DFT results

DFT-PBE run on Ta3V8W [R3m] finished: density of states within about 0.4 eV of the Fermi energy = 0.823 states/eV per atom
GW (G₀W₀@PBE) run on BN [Fmm2] finished: theoretical band gap E_g = 4.92 eV [measured: BN (h-BN, P63/mmc): band gap = 6.1 eV]
DFT-PBE run on HfTa2TiSi4 [Pmm2] finished: theoretical band gap E_g = 0.00 eV
DFT-PBE run on orthorhombic GePb8C [Imm2] finished: heat of formation = 0.60 eV/atom
PET-OMat-S (machine-learned potential) run on orthorhombic ordered PbZr0.5Ti0.5O3 [Pmm2], at p = 15 GPa finished: volume = 12.7 Å³/atom
DFT-PBE run on orthorhombic KLaTi2O6 [Amm2] finished: heat of formation = -3.06 eV/atom
PBEsol+SOC run on tetragonal Th2SbN2 [I4/mmm], at p = 2 GPa finished: theoretical band gap E_g = 0.00 eV
MACE-MPA-0 (machine-learned potential) run on rhombohedral Hf4MoN5 [R-3m] finished: arithmetic mean of the Voigt and Reuss shear moduli = 111.6 GPa, Young's modulus E in the Hill approximation = 294.3 GPa, single-crystal elastic constant C11 = 420.3 GPa, single-crystal elastic constant C12 = 201.5 GPa, single-crystal elastic constant C13 = 207.5 GPa, single-crystal elastic constant C33 = 367.6 GPa
HSEsol run on monoclinic ordered In0.8Al0.2P0.6Sb0.4 [Cm] finished: theoretical E_g^dir = 0.520 eV
r2SCAN+rVV10 run on WMo2VTe8 [Pm], +2.4% biaxial strain in the (001) plane, other dimensions held finished: density of states within about 0.4 eV of the Fermi energy = 0.397 states/eV per atom, total energy per atom referenced to zero strain = 14.37 meV per atom, mean in-plane normal stress in the tension-positive convention = 3.704 GPa
PET-OMAD-S+D3(BJ) (machine-learned potential) run on orthorhombic Ga2B3P5 [Imm2], +1.2% uniaxial strain parallel to [001] finished: total energy per atom referenced to zero strain = 1.253 meV per atom, uniaxial stress (+ tensile, − compressive) = 2.367 GPa
r2SCAN+rVV10 run on Ni3Sn2Bi2 [Cm], +3% uniaxial strain along [100], other dimensions held finished: density of states within about 0.2 eV of the Fermi energy = 0.435 states/eV per atom